DFT results

According to PBE+D3(BJ), neutral Sc_Li (4-fold site) in lithium scandium sulfide (LiScS2) (space group P3m1, no. 156) (36 atoms per supercell, pure elements as reference) has a formation enthalpy of 0.64 eV.